Computed values

a-InGaO (In:Ga = 2:1), O atom (bonded to 2 In and 1 Ga; 2.52 Å from the defect) at interstitial H (charge -1; as H on metal; nearest metals Ga at 1.8 Å, In at 1.8 Å, In at 2.9 Å, Ga at 3.0 Å and Ga at 3.3 Å) | HSE06 on r2SCAN geometries (remark: such values missed their lab check; a learned potential made the glass; usually not the lowest form at this charge) | NQCC C_Q for ¹⁷O: 5.13 MHz
a-InZnO (In:Zn = 1:3), O atom (bonded to 4 Zn; 3.25 Å from the defect) at interstitial H (charge -1; as a hydroxyl; nearest metals Zn at 2.2 Å, Zn at 2.4 Å, Zn at 2.4 Å, Zn at 2.4 Å and Zn at 2.4 Å) | HSE06 on r2SCAN geometries (remark: such values missed their lab check; a learned potential made the glass; it may ionize in a larger cell; metals trap two of the electrons, and in HSE06 such forms are almost never as stable as charge +1) | NQCC C_Q for ¹⁷O: 2.03 MHz
a-In–Ga–Zn–O with cation ratio In:Ga:Zn = 5:1:3, O atom (bonded to 1 In, 1 Ga and 1 Zn; to 1 In, 1 Ga and 2 Zn without the defect; 3.15 Å from the defect) at an O vacancy (charge +2; the missing O was bonded to 2 In and 2 Zn; nearest metals Zn at 2.3 Å, In at 2.6 Å, Zn at 2.8 Å, In at 2.8 Å and Ga at 3.1 Å) | r²SCAN (remark: such values missed their lab check; a learned potential made the glass; includes a lasting rearrangement of the glass) | NQCC C_Q for ¹⁷O: 6.15 MHz | electric-field-gradient (EFG) asymmetry η: 0.31
a-In–Ga–Zn–O with cation ratio In:Ga:Zn = 3:1:1, O atom (bonded to 2 In and 2 Zn at 2.00 to 2.21 Å), sample 4, generated by quenching, no defect introduced | r2SCAN with semicore states (remark: such values missed their lab check; a learned potential made the glass) | NQCC C_Q for ¹⁷O: 2.40 MHz
a-In–Ga–Zn–O with cation ratio In:Ga:Zn = 2:3:1, O atom (bonded to 1 In and 2 Ga at 1.84 to 2.07 Å), sample 2, generated by quenching, no defect introduced | LAK on r2SCAN geometries (remark: such values missed their lab check; a learned potential made the glass) | NQCC C_Q for ¹⁷O: 5.24 MHz
amorphous InGaZnO₄ quenched at 270 K/ps, O atom (bonded to 1 In and 2 Ga; 2.94 Å from the defect) at an O vacancy holding one H (charge +1; as H on metal; the missing O was bonded to 1 Ga and 3 Zn; nearest metals Ga at 1.8 Å, Zn at 2.1 Å, Zn at 2.3 Å, Zn at 2.8 Å and Zn at 2.9 Å) | r²SCAN (remark: such values missed their lab check; a learned potential made the glass) | NQCC C_Q for ¹⁷O: 5.12 MHz | electric-field-gradient (EFG) asymmetry η: 0.46
a-In–Ga–Zn–O with cation ratio In:Ga:Zn = 1:3:2, O atom (bonded to 1 In, 2 Ga and 1 Zn; to 1 In, 1 Ga and 1 Zn without the defect; 3.86 Å from the defect) at an O vacancy (charge 0; the missing O was bonded to 2 In and 1 Ga; nearest metals Ga at 1.6 Å, In at 1.7 Å, In at 2.2 Å, Zn at 2.7 Å and Ga at 2.7 Å) | LAK on r2SCAN geometries (remark: such values missed their lab check; a learned potential made the glass; the sign means little, as η is near 1) | NQCC C_Q for ¹⁷O: -3.13 MHz
a-In–Ga–Zn–O with cation ratio In:Ga:Zn = 1:1:2, O atom (bonded to 2 In, 1 Ga and 1 Zn; 3.20 Å from the defect) at an O vacancy (charge +2; the missing O was bonded to 2 In and 2 Zn; nearest metals Zn at 2.1 Å, In at 2.1 Å, In at 2.5 Å, Zn at 2.7 Å and Zn at 3.3 Å) | r²SCAN (remark: such values missed their lab check; a learned potential made the glass) | NQCC C_Q for ¹⁷O: 3.97 MHz | electric-field-gradient (EFG) asymmetry η: 0.28
amorphous In-Ga-Zn oxide (In:Ga:Zn = 1:3:6), O atom (bonded to 2 Ga and 1 Zn; to 1 In, 2 Ga and 1 Zn without the defect; 2.98 Å from the defect) at interstitial H (charge -1; as a hydroxyl; nearest metals Ga at 2.3 Å, Zn at 2.4 Å, Zn at 2.5 Å, Zn at 2.6 Å and Zn at 2.6 Å) | r²SCAN (remark: such values missed their lab check; a learned potential made the glass; metals trap two of the electrons, and in HSE06 such forms are almost never as stable as charge +1; includes a lasting rearrangement of the glass) | NQCC C_Q for ¹⁷O: 3.17 MHz | electric-field-gradient (EFG) asymmetry η: 0.56
amorphous In-Ga-Zn oxide (In:Ga:Zn = 1:2:1), O atom (bonded to 1 Ga and 2 Zn at 1.84 to 1.95 Å), defect-free, quenched sample 1 | LAK on r2SCAN geometries (remark: such values missed their lab check; a learned potential made the glass) | NQCC C_Q for ¹⁷O: 5.26 MHz
a-GaZnO (Ga:Zn = 1:2), O atom (bonded to 1 Ga and 2 Zn; 3.24 Å from the defect) at an O vacancy holding one H (charge +1; as H on metal; the missing O was bonded to 2 Ga and 2 Zn; nearest metals Ga at 1.7 Å, Zn at 2.5 Å, Zn at 2.7 Å, Zn at 3.4 Å and Ga at 3.6 Å) | LAK on r2SCAN geometries (remark: such values missed their lab check; a learned potential made the glass; includes a lasting rearrangement of the glass) | NQCC C_Q for ¹⁷O: 2.63 MHz
a-InGaO (In:Ga = 3:1), O atom (bonded to 3 In and 1 Ga; 2.94 Å from the defect) at an O vacancy holding two H (charge 0; as two H on metals; the missing O was bonded to 1 In and 2 Ga; nearest metals Ga at 1.8 Å, In at 2.2 Å, Ga at 2.5 Å, Ga at 2.9 Å and Ga at 3.5 Å) | HSE06 on r2SCAN geometries (remark: such values missed their lab check; a learned potential made the glass) | NQCC C_Q for ¹⁷O: 2.98 MHz
a-In–Ga–Zn–O with cation ratio In:Ga:Zn = 1:4:1, O atom (bonded to 1 In and 2 Ga; 2.75 Å from the defect) at an O vacancy (charge +2; the missing O was bonded to 1 In and 2 Ga; nearest metals Ga at 2.1 Å, Ga at 2.3 Å, Ga at 2.5 Å, In at 2.9 Å and Ga at 2.9 Å) | LAK on r2SCAN geometries (remark: such values missed their lab check; a learned potential made the glass) | NQCC C_Q for ¹⁷O: 5.97 MHz
a-In–Ga–Zn–O with cation ratio In:Ga:Zn = 10:1:1, O atom (bonded to 3 In and 1 Ga at 1.92 to 2.43 Å), sample 2, generated by quenching, no defect introduced | r2SCAN with semicore states (remark: such values missed their lab check; a learned potential made the glass) | NQCC C_Q for ¹⁷O: 2.29 MHz
a-In₂O₃, O atom (bonded to 3 In; 3.15 Å from the defect) at interstitial H (charge +1; as a hydroxyl; nearest metals In at 2.4 Å, In at 2.4 Å, In at 2.8 Å, In at 2.9 Å and In at 3.3 Å) | HSE06 on r2SCAN geometries (remark: such values missed their lab check; a learned potential made the glass) | NQCC C_Q for ¹⁷O: 5.81 MHz
a-In–Ga–Zn–O with cation ratio In:Ga:Zn = 3:1:2, O atom (bonded to 3 In and 1 Zn at 2.01 to 2.31 Å), sample 1, generated by quenching, no defect introduced | r²SCAN (remark: such values missed their lab check; a learned potential made the glass) | NQCC C_Q for ¹⁷O: -2.42 MHz | electric-field-gradient (EFG) asymmetry η: 0.77